Calculated properties

the aqueous cleavage of the Ti-N bond of Ti(OOH)(OH)2-NHTi(OH)3 (a cluster model of titanium nitride in peroxide) by H2O2 (keeping its O-O bond), 3 further explicit waters, etchant at 1 mol/L, a path on which the metal first binds the new group
functional: ωB97M-V/SMD//B3LYP-D4
remark: this method missed its lab check; the vibrations don't confirm a saddle; includes the metal's uptake of water; the metal may hold too few waters; forms with a further bridge, which can be much lower, were left out
Gibbs energy of the fourth transition state relative to the separated reactants (Ti-N breaks, 25 °C): -9.8 kJ/mol

indium gallium zinc oxide (space group #160), point defect Pt_Ga, ordered model, neutral, 1 unpaired electron
functional: HSE06
remark: its small supercell probably lowers the symmetry
distance from Pt to O (the 2 nearest O): 2.01 Å
stretching force constant between Pt and O (the 2 nearest O): 13.0 eV/Å²
distance from Pt to O (the 3rd to 4th nearest O): 2.03 Å
stretching force constant between Pt and O (the 3rd to 4th nearest O): 9.6 eV/Å²
distance from Pt to O (the 5th nearest O): 2.15 Å
stretching force constant between Pt and O (the 5th nearest O): 6.2 eV/Å²

baddeleyite-type hafnium oxide, point defect Ag_Hf, charge 0, spin 1/2, about C1 symmetry, nucleus: Hf with 7 O at 2.04 to 2.25 Å, 3.48 Å from the atom with the most spin
functional: HSE06
net spin on the atom (in its Voronoi cell): -0.001 electrons
net d spin on the atom (in its PAW sphere): -0.002 electrons

interstitial O near the interface of SiO2 on Si(111), 0.5 Å into the Si from interface 2, bonded to 2 Si at charge 0, bonded to 2 Si at charge -2
functional: HISS
remark: one site in one model; shallow levels aren't counted
stable charge across the gap of Si: 0.00 e

aqueous-phase Y–O bond scission by HF + H3O⁺ in the Y2O3 model cluster Y(OH)2(H2O)-OY(OH)2(H2O), 3 further explicit waters, etchant at 1 mol/L, its parts already together, a path on which the metal first binds the new group
functional: LC-ωPBE-D3(BJ)/SMD//B3LYP-D4
remark: this method missed its lab check; includes the metal's uptake of water; the metal may hold too few waters; forms with a further bridge, which can be much lower, were left out
Gibbs energy of the intermediate relative to the separated reactants (with the bond whole and a new group other than water on the metal, 25 °C): -211.8 kJ/mol
Gibbs energy of the second transition state relative to the separated reactants (Y-O breaks, 25 °C): -169.9 kJ/mol
Gibbs energy of the product complex relative to the separated reactants (25 °C): -189.6 kJ/mol

gaseous TaF2, name: tantalum difluoride
functional: binary-encounter-Bethe (BEB) theory on Hartree-Fock orbitals with an ωB97M-V threshold
remark: not checked against measurements; a ground state's spin is unsure
electron-impact ionization rate coefficient (Maxwellian electrons, kT = 2 eV): 4.2e-16 m³/s
electron-impact ionization rate coefficient (Maxwellian electrons, kT = 3 eV): 2.4e-15 m³/s

a shorted capacitor of polar (Pca21) Hf0.5Zr0.5O2 (001) between Ti-ended TiN(111) electrodes, 8 cation planes thick, ordered alloy, rock-salt TiN strained to fit the film, abrupt single-domain model, polarization counted from cubic fluorite, with W in place of all the outermost cations and 1 O added for each outermost cation at its top interface, polarized toward the top interface
functional: r2SCAN+rVV10
remark: not checked against measurements; sensitive to spin
electric displacement field in the film's middle: 68.0 μC/cm²

2-atom zinc nucleus on the clean TiC(100) surface, lowest heaped or upright form
functional: r2SCAN+rVV10
shortest Zn-Zn distance within the cluster: 2.46 Å
shortest distance to a surface C atom: 1.95 Å
net Bader charge on the cluster: 0.37 e
net Hirshfeld spin moment on the cluster: 0.8 μB
adhesion energy against the free cluster frozen in this shape (positive if bound): 1.29 eV

adsorbate-free Ru(0001), band of the symmetric Ru-C stretch of CH3 bonded to three Ru (2 modes per cell) at the reacting site before the step AlMe2* → AlMe* + Me* (earlier: AlMe3 monomer dissociates at its bond to Me), 1.0 nm² cell
functional: rev-vdW-DF2
remark: such values missed their lab check in r2SCAN+rVV10; one Me had left the Al atom beforehand, which the equation doesn't show; other bonds also changed, which the equation doesn't show
harmonic wavenumber (intensity-weighted mean): 374 cm-1

Pd2Si (space group P-62m), Fe migration by the vacancy mechanism, on Pd's site, paired with a vacancy of Pd
functional: PBEsol on r2SCAN geometries
remark: not checked against measurements; a lower path may be missing; activation energies built on it missed their lab check
migration barrier (within the (001) plane): 1.07 eV
upper bound on the migration barrier (in all three dimensions): 1.07 eV
top of the highest hop in which the guest moves (above the lowest guest-vacancy pair): 1.07 eV

Mn at the coincidence boundary between Rh (111) and Ti (0001), one solute atom per 1.00 nm², matched at 16:13 surface cells, rotated by 13.9°, Ti strained by 1.6% and 1.6%
functional: r2SCAN
remark: this method missed its lab check; an idealized interface, with no sites tried inside the Ti; the conductor would break within itself first
Rice-Wang change in the work of separation per solute atom (negative if embrittling) (solute on the Ti fracture surface): 1.31 eV
change in the work of separation per area (solute on the Ti fracture surface): 0.21 J/m²

amorphous In-Ga-O with In:Ga = 1:2, Ga atom (bonded to 4 O; 3.35 Å from the defect) at interstitial H (charge +1; as a hydroxyl; nearest metals Ga at 2.3 Å, Ga at 2.7 Å, In at 2.7 Å, Ga at 2.8 Å and Ga at 2.9 Å)
functional: HSE06 on r2SCAN geometries
remark: such values missed their lab check; a learned potential made the glass; includes a lasting rearrangement of the glass
quadrupole coupling C_Q of ⁷¹Ga: -9.0 MHz

B-tantalum pentoxide, point defect Pt_Ta
functional: G₀W₀@r2SCAN + r2SCAN relaxation energies
remark: spin-orbit coupling matters here, and is left out; less sure for a partly filled d or f shell; an unsure finite-size correction; the host's gap is unsure; not converged with the cell's size; not checked against measurements
transition level above valence band (-3/-5): 4.51 eV

zinc-blende ZnSe (space group F-43m), Cl on Se's site next to interstitial H, charge 0, C2v symmetry
functional: HSE06 at r2SCAN's lattice
mean distance from H to 2 Zn neighbours (for the defect's H, 64-site cell, one k-point): 1.702 Å
mean distance from Cl to 2 Zn neighbours (for the defect's Cl, 64-site cell, one k-point): 2.369 Å

β-Si3N4(0001) surface terminated with 6.0 NH2 and 6.0 NH per nm², band of the rock of NH2 bonded to Si (one mode per cell) at the reacting site after the step N-HfCl2(NH2)* + NH3 → N-HfCl(NH2)2* + HCl (earlier: HfCl4 binds at N-H and loses Cl as HCl, then NH3 replaces the grafted group's Cl with NH2, releasing HCl), 1.5 nm² cell
functional: rev-vdW-DF2
remark: not checked against measurements; the product may have lower forms; less sure, as it couples to atoms that were held
infrared intensity (per cell, field normal to the surface): 0.0 km/mol

reaction IrO(Cp)* → Ir(Cp)* + O* on Ir(100)
functional: rev-vdW-DF2
remark: this method puts whole depositions too far uphill; an adsorbate's ring lies on the surface, and has nearly left its metal
reaction energy (each species adsorbed separately): -0.26 eV

w-aluminum nitride, point defect Cr_Al, neutral, 3 unpaired electrons
functional: PBEsol
remark: from a small supercell, whose images affect the defect strongly; the force constants are rough; sensitive to a small gap between the defect's levels
stretching force constant between Cr and N (the 2 nearest N): 8.7 eV/Å²
stretching force constant between Cr and N (the 3rd nearest N): 6.5 eV/Å²
stretching force constant between Cr and N (the 4th nearest N): 8.4 eV/Å²

α-quartz silica, (F_i–Al_Si) defect complex, charge -1, C1 symmetry
functional: r2SCAN
mean distance from Al to 3 O neighbours (for the defect's Al): 1.714 Å
bond length F-Si (at the defect): 1.764 Å
net spin moment: 1 μB

amorphous phase of Ru36Ta24N40, melt-quenched, atoms at rest
functional: LDA + Kubo-Greenwood on PBEsol geometries
remark: the same calculation in r2SCAN missed its lab check on glasses; the true value may be far higher, owing to localization; its elements have begun to separate, so it may depend on the cell's size; a learned potential made the glass
residual resistivity: 272 μΩ cm

third transition state of the Al-O bond rupture mechanism in the wet etching of Al2O3 by aqueous HF2⁻ (cluster model AlCl2(H2O)-OAl(OH)2(H2O)), 3 further explicit waters, etchant at 1 mol/L, a path on which the metal first binds the new group; at this point: Al-O breaks
functional: B3LYP-D4/C-PCM
Al-O distance (bond to the leaving group): 2.868 Å
magnitude of the imaginary frequency: 70 cm-1

amorphous In-Zn-O with In:Zn = 5:1, In atom (bonded to 6 O; 3.54 Å from the defect) at an O vacancy holding one H (charge +1; as H on metal; the missing O was bonded to 4 In; nearest metals In at 2.1 Å, In at 2.2 Å, In at 2.2 Å, In at 2.4 Å and In at 3.8 Å)
functional: LAK on r2SCAN geometries
remark: such values missed their lab check, which had only other elements; a learned potential made the glass; includes a lasting rearrangement of the glass; the sign means little, as η is near 1
quadrupole coupling C_Q of ¹¹⁵In: -89 MHz

rhombohedral perovskite lanthanum aluminate, point defect Sc_Al, with the pure elements as reservoirs
functional: rev-vdW-DF2 with HSE06 band edges
remark: not checked against measurements
formation energy with Fermi level in mid gap: -0.35 eV
most stable charge with Fermi level in mid gap: 0.00 e

reaction Ti(N(CH3)2)2Cl2* → Ti(CH3NCH2)(N(CH3)2)Cl2* + H* on Si-terminated C54-TiSi2(111) precovered with 13.9 H per nm², 1.36 nm² cell
functional: rev-vdW-DF2
remark: this method missed its lab check on clean surfaces' barriers; the surface itself rearranges; may include a further rebuilding of the surface; it binds differently on the clean surface
energy of the transition state less that on the clean surface, both relative to the gas: 1.25 eV

clean (110) facet of RuAl, ordered monolayer of the phosphonic acid C6H7O3P (R-PO(OH)2 → RPO3H* + ½ H2, R = phenyl), 3.99 molecules per nm², 2 per cell
functional: optB88-vdW on rev-vdW-DF2 geometries
remark: not checked against measurements; r2SCAN+rVV10's magnetism here may be an artefact
reaction energy per molecule (from the uncoated surface and the gas, negative if favourable): -2.58 eV

alpha-gallium nitride, (Sc_Ga–Mn_Ga) defect complex, charge 0, spin 2, about Cs symmetry, nucleus: Sc with 4 N at 2.05 to 2.09 Å, part of the defect, 3.17 Å from the atom with the most spin
functional: r2SCAN on HSE06 geometries
remark: not checked against measurements
quadrupole coupling eQVzz/h of ⁴⁵Sc: -5.98 MHz

fully strained Al0.25Ga0.75N epilayer on GaN(0001), N vacancy (charge -1; 4.2 Å into the GaN from the interface at the Ga face (0001) of GaN; nearest its centre are Ga at 1.8 Å, Ga at 1.8 Å and Ga at 1.8 Å) in a stack
functional: PBEsol on HSE06 geometries
remark: atoms' shifts narrowly missed their lab check; one small model of the interface; the alloy is an ordered stand-in
initial-state N 1s binding-energy shift caused by the defect (mean over 2 atoms 3.2 Å from the defect's centre): -0.43 eV
initial-state N 1s binding-energy shift caused by the defect (mean over 4 atoms 3.3 Å from the defect's centre): -0.49 eV
initial-state N 1s binding-energy shift caused by the defect (one atom 3.4 Å from the defect's centre): -0.62 eV

Mg and Sn co-doped wurtzite GaN (16.7% and 16.7% of cation sites, respectively), stress-free, one quasi-random Ga32Mg8Sn8N48 cell
functional: r2SCAN+rVV10
remark: not checked against measurements
longitudinal sound speed along c at open circuit: 7.53 km/s

Fe on W's site beside O on Se's site in free-standing monolayer 2H-WSe2
functional: dielectric-dependent range-separated hybrid r2SCAN
remark: such values missed their lab check
transition level above valence band (+1/0): 0.43 eV
transition level below conduction band (+1/0): 2.15 eV
transition level relative to the vacuum level (+1/0): -5.34 eV
transition level above valence band (0/-1): 1.40 eV
transition level below conduction band (0/-1): 1.18 eV
transition level relative to the vacuum level (0/-1): -4.37 eV

a 4-atom Sb cluster on hydroxylated α-Al2O3(0001), with 15.3 bridging OH per nm², lowest heaped or upright form
functional: r2SCAN+rVV10
shortest Sb-Sb distance within the cluster: 2.82 Å
shortest distance to a surface H atom: 2.82 Å
net Bader charge on the cluster: 0.06 e
net Hirshfeld spin moment on the cluster: 0.0 μB
adhesion energy against the free cluster frozen in this shape (positive if bound): 0.67 eV

H-decorated V_N near the interface between Al2O3 and GaN(0001), 4.1 Å into the GaN from interface 1, the Ga face, (0001), of GaN against Al2O3
functional: HSE06
remark: one site in one model; a metastable level; the passivant doesn't stay bonded at the defect; this method missed its lab check
transition level above valence band of GaN (+2/+1): 2.40 eV

diamond cubic silicon, (Cr_i–C_Si) defect complex, net spin 5 μB at charge +1 and 4 μB at charge 0, in a metastable form at charge 0
functional: HISS
remark: the pair isn't bound at some charges; a lower electronic state isn't ruled out; such values missed their lab check
relaxation energy (charge +1, from the geometry of charge 0): 0.05 eV
Huang Rhys factor (charge +1, from the geometry of charge 0): 2.0
effective phonon energy (charge +1, along the +1/0 configuration coordinate): 26 meV
relaxation energy (charge 0, from the geometry of charge +1): 0.03 eV
Huang Rhys factor (charge 0, from the geometry of charge +1): 1.5
effective phonon energy (charge 0, along the +1/0 configuration coordinate): 21 meV

interstitial F at the coincidence interface of tetragonal MoSi2(110) with two sheets of graphene, one solute atom per 0.71 nm², matched at 4:13 surface cells, rotated by 13.9°, graphene strained by 2.1% and 1.8%
functional: rev-vdW-DF2
remark: not checked against measurements; an idealized interface, with no sites tried inside the graphene
segregation energy from an interstitial site in bulk MoSi2 (negative if bound) (most stable site): -5.16 eV